First-principles data

bare, unpassivated (1̄11) surface of the monoclinic polymorph of HfO₂, C atom (in C11H10Co2O5; bonded to 2 C and 2 Co) of the adsorbed product of the step CCTBA → CO* + C11H10Co2O5* (CCTBA dissociates at its Co-C bond), coverage = 0.76/nm2 | PBEsol ΔSCF on r²SCAN+rVV10 geometries (remark: not checked against measurements; the product may have lower forms) | core-level C 1s binding-energy shift (relative to C bonded to 2 C and 2 Co in gaseous CCTBA): -0.69 eV